1. hafnon (hafnium(IV) silicate), He_i diffusion, path: the lowest for long-range travel along one line, charge 0: r2SCAN meta-GGA (remark: not checked against measurements) lowest eigenvalue of the saddle-point elastic dipole tensor relative to the orientation-averaged ground state (positive for lattice expansion) -1.0 eV, intermediate principal value of the saddle-point elastic dipole tensor relative to the orientation-averaged ground state (positive = expansive) -0.2 eV, largest eigenvalue of ΔPij = Pij(saddle) − ⟨Pij(ground state)⟩ averaged over orientations (positive for lattice expansion) 2.1 eV
2. ferroelectric orthorhombic hafnium(IV) oxide, Y substitutional on Hf paired with a F substitutional on O (YHf–FO), charge -1, spin 1/2, on the O site with 3 Hf at a mean 2.10 Å, about C1 symmetry, nucleus: Hf with 6 O at 2.07 to 2.40 Å and 1 F at 2.16 Å, with the most spin: HSE06 hybrid DFT (remark: hardly checked against measurements for such a metal; this charge is never the stable one; the electron may be partly the host's own; the orbital term is left out, and may be large; the isotropic part lacks core polarization) smallest-magnitude principal value of the ¹⁷⁷Hf hyperfine tensor -4.22 MHz, intermediate-magnitude principal value of the ¹⁷⁷Hf hyperfine tensor 12.7 MHz, largest-magnitude principal value of the ¹⁷⁷Hf hyperfine tensor -12.9 MHz
3. β-gallium sesquioxide, Ga monovacancy paired with a S substitutional on O (VGa–SO), on the Ga site with 4 O neighbours at a mean 1.84 Å and the O site with 3 Ga neighbours at a mean 1.87 Å, net spin 0 μB at charge +1 and 1 μB at charge 0: DD-r²SCAN (remark: one charge is never the lowest (negative U); the same atoms are lower as another defect; a lower electronic state was found; it has rearranged away from the named sites; from an extrapolated curve; such barriers missed their lab check, and real ones can be far lower) classical activation energy for electron capture at charge +1, from the CC diagram 0.44 eV, Marcus barrier for electron capture in charge state +1 0.27 eV
4. reaction Sc(MeCp)3* → Sc(cyclo[C(CH2)CHCHCHCH])(MeCp)2* + H* on Al/Sc-terminated Al3Sc(111) precovered with 6.9 CH3 per nm², 2.03 nm² cell: RPBE//rev-vdW-DF2 (remark: the surface itself rearranges; the layer rearranges into a higher form than its reference, and a lower one may exist; it binds differently on the clean surface) ΔΔE_TS (covered − clean, each vs. gas phase) 1.77 eV
5. amorphous oxide with a metal composition of In:Ga:Zn = 5:1:3, O atom (bonded to 1 In, 1 Ga and 2 Zn at 1.88 to 2.25 Å), defect-free, quenched sample 6: r2SCAN meta-GGA (remark: such values missed their lab check; a learned potential made the glass) ¹⁷O quadrupole coupling constant (C_Q) -2.71 MHz, quadrupolar asymmetry 0.52
6. indium monophosphide, Hg substitutional on In (HgIn), charge -1, atom: P with 3 In at 2.53 Å and 1 Hg at 2.54 Å, 2.5 Å from the defect: r²SCAN ΔSCF (remark: such values missed their lab check, which had only other elements; one k-point can split like atoms by about 0.3 eV) P 2p core-level shift relative to the perfect crystal -0.43 eV, initial-state contribution to the P 2p core-level shift relative to the perfect crystal -0.39 eV, final-state relaxation contribution to the P 2p BE shift from the perfect-lattice value -0.04 eV
7. amorphous oxide with a metal composition of In:Ga:Zn = 1:3:6, O atom (of a hydroxyl; neighbours Ga at 1.93 Å (which has 4 O), Zn at 2.09 Å (4 O); H at 0.971 Å; 0.97 Å from the defect) at interstitial H (charge +1; as a hydroxyl; nearest metals Ga at 2.5 Å, Zn at 2.6 Å, In at 3.0 Å, Zn at 3.0 Å and Zn at 3.1 Å), 1 eV broadening, energy scale calibrated to ZnO's measured peak: LAK with a full core hole on r²SCAN geometries (remark: such values missed their lab check; a learned potential made the glass) X-ray absorption onset E_onset at the O K edge (0.25 Mb criterion) 533.56 eV, spectral centroid Ec of the oxygen K-edge absorption in the range 528 to 548 eV 539.05 eV, E_peak of the O K-edge absorption (single peak) 536.0 eV
8. baddeleyite (zirconium(IV) oxide), N substitutional on O paired with an Al substitutional on Zr (NO–AlZr), charge +3, spin 1/2, on the O site with 3 Zr at a mean 2.09 Å, about C1 symmetry, nucleus: O with 1 N at 1.30 Å and 2 Zr at 2.18 to 2.40 Å, 1.3 Å from the atom with the most spin: r²SCAN on HSE06 geometries ¹⁷O quadrupolar coupling constant CQ -11.5 MHz, integrated spin magnetization in the atom's Voronoi volume 0.233 electrons
9. bixbyite yttrium sesquioxide, N substitutional on O paired with an Al substitutional on Y (NO–AlY), charge +3, on the Y site with 6 O at 2.25 to 2.33 Å, atom: Y with 5 O at 2.15 to 2.31 Å and 1 N at 2.65 Å, 2.4 Å from the defect: HSE06 ΔSCF on r²SCAN geometries (remark: such values missed their lab check, which had only other elements) Y 3d core-level shift relative to the same site in the perfect crystal 1.04 eV, Y 3d core-level binding energy shift relative to the average over Y sites in the perfect crystal 1.02 eV
10. step from cyclo[CCCH2CHCHCHCHCH]* and O* (initial state) to cyclo[CCCH2CHCCHCHCH]* and OH* (final state) on the Rh(100) facet: optB88-vdW//rev-vdW-DF2 (remark: the same calculation in rev-vdW-DF2 missed its lab check) Ea relative to separately adsorbed reactants 1.43 eV
11. bare Au(111), surface Au atom (bonded to 9 Au, and to Si of the adsorbate; 0.1 Å above the adsorbate-free surface's top heavy atom) beside the adsorbed product of the step SiH4 → SiH3* + H*, coverage 0.86 per nm²: r²SCAN ΔSCF on r²SCAN+rVV10 geometries (remark: its lab check passed, but had no case like this; the real surface's full reconstruction is left out; the product may have lower forms) Au 4f7/2 core-level binding energy relative to EF (calibrated against one experimental peak) 84.23 eV, Au 4f7/2 chemical shift referenced to the substrate's own Au 4f7/2 line 0.29 eV, initial-state contribution to the Au 4f7/2 core-level shift relative to the substrate peak 0.47 eV, Au 4f7/2 core-level shift from the substrate line (final-state part only) -0.18 eV
12. dissociation of adsorbed CH3NH into CH3N* and H* on Al-terminated ZrAl3(110) (D0₂₃ structure): rev-vdW-DF2 (remark: not checked against measurements) reaction energy with each species adsorbed separately 0.22 eV